Computed values

We ran r2SCAN on rhombohedral SrCa2Cu2Si2 (strontium calcium copper silicide) [R-3m] and found that its mean Bader basin volume (Sr) is 19.7 Å³, its mean Bader basin volume (Ca) is 16.4 Å³, its mean Bader basin volume (Cu) is 22.2 Å³ and its mean Bader basin volume (Si) is 32.6 Å³.
When tetragonal SrCa2YPt intermetallic [P4/mmm] is calculated with r2SCAN, the mean Bader basin volume (Sr) is 35.3 Å³, the mean Bader basin volume (Ca) is 19.6 Å³, the mean Bader basin volume (Y) is 44.9 Å³ and the mean Bader basin volume (Pt) is 62.3 Å³.
When tetragonal V2CoIr9 intermetallic [P4/mmm] is calculated with r2SCAN, the mean Bader basin volume (V) is 8.3 Å³, the mean Bader basin volume (Co) is 9.5 Å³ and the mean Bader basin volume (Ir) is 15.4 Å³.
When orthorhombic LaAuSi2 (lanthanum gold silicide) [Cmcm] is calculated with r2SCAN, the mean Bader basin volume (La) is 21.9 Å³, the mean Bader basin volume (Au) is 21.9 Å³ and the mean Bader basin volume (Si) is 19.0 Å³.
When orthorhombic RuAsP [Pmn21] is calculated with r2SCAN, the mean Bader basin volume (Ru) is 14.8 Å³, the mean Bader basin volume (As) is 16.9 Å³ and the mean Bader basin volume (P) is 15.4 Å³.
When tetragonal Tl8Bi intermetallic [I4/mmm] is calculated with r2SCAN, the mean Bader basin volume (Tl) is 30.1 Å³ and the mean Bader basin volume (Bi) is 34.0 Å³.
We ran r2SCAN+U+rVV10 on rhombohedral Rb6MnI8 (rubidium manganese iodide) [R-3] and found that its mean Bader basin volume (Rb) is 29.6 Å³, its mean Bader basin volume (Mn) is 14.3 Å³ and its mean Bader basin volume (I) is 54.5 Å³.
When monoclinic TiMn3Ca2Sr2O12 [Pm] is calculated with r2SCAN+U, the mean Bader basin volume (Sr) is 14.4 Å³, the mean Bader basin volume (Ca) is 11.3 Å³, the mean Bader basin volume (Mn) is 6.6 Å³, the mean Bader basin volume (Ti) is 6.6 Å³ and the mean Bader basin volume (O) is 11.7 Å³.
When monoclinic BiY6P2Se3 [C2/m] is calculated with r2SCAN+rVV10, the mean Bader basin volume (Y) is 15.9 Å³, the mean Bader basin volume (Bi) is 39.0 Å³, the mean Bader basin volume (P) is 31.4 Å³ and the mean Bader basin volume (Se) is 32.8 Å³.
When Ca2Pd3P3 [Immm] is calculated with r2SCAN, the mean Bader basin volume (Ca) is 13.1 Å³, the mean Bader basin volume (Pd) is 19.3 Å³ and the mean Bader basin volume (P) is 19.4 Å³.
We ran r2SCAN+rVV10 on orthorhombic SrAgBi intermetallic [Pnma] and found that its mean Bader basin volume (Sr) is 20.6 Å³, its mean Bader basin volume (Ag) is 25.8 Å³ and its mean Bader basin volume (Bi) is 39.6 Å³.
We ran r2SCAN+rVV10 on orthorhombic Cs2LiPbBr5 (cesium lithium lead bromide) [Cmc21] and found that its mean Bader basin volume (Cs) is 38.4 Å³, its mean Bader basin volume (Li) is 4.2 Å³, its mean Bader basin volume (Pb) is 25.6 Å³ and its mean Bader basin volume (Br) is 44.0 Å³.